Calculated properties

- Ti3Cu (space group P4/mmm), (110) surface, 4.0 Å film: HSE (remark: doubtful: it includes the strain energy of another functional's geometry) surface energy σ 1.9 J m-2